zinc-blende Sn0.5Ge0.5 | DFT (r2SCAN) | bulk modulus B0: 55 GPa
Cu3Au-type ScPt3 | r2SCAN+rVV10 | bulk modulus B0: 227 GPa